Computed values

Q: What does DFT-PBE give for PbTa₂SiGe₄ in #111?
A: The D_calc is 6.899 g cm⁻³, the average nearest-neighbor distance ⟨d_NN⟩ is 2.519 angstrom, the unit cell dimension a is 6.000 angstrom, the cell length c is 5.935 angstrom, the Pb–neighbour distance averaged over the 4 closest atoms is 2.865 angstrom and the Ta–neighbour distance averaged over the 4 closest atoms is 2.547 angstrom.